Task: estimate the r2SCAN+D3(BJ) result for As₈Te₃ [C2/m, #12] (remark: doubtful: the average over energy may be far from the value at the Fermi level itself, and can even change the other way).
Answer: density of states within about 0.4 eV of the Fermi level 0.194 states/eV per atom

Task: estimate the LDA result for scandium monotelluride [P4/nmm, #129] (remark: doubtful: it includes the strain energy of another functional's geometry).
Answer: formation energy -1.20 eV per atom

Task: estimate the r2SCAN result for Sc₄Ge₃ [I4̄3d, #220] (remark: doubtful: the average over energy may be far from the value at the Fermi level itself, and can even change the other way).
Answer: density of states within about 0.4 eV of the Fermi level 0.482 states/eV per atom

Task: estimate the OFR2 result for YFe4As2 [P42/mnm].
Answer: density of states within about 0.4 eV of the Fermi level 0.710 states/eV per atom, spin polarisation near the Fermi level -40.01 % and largest spin moment on one atom 2.537 μB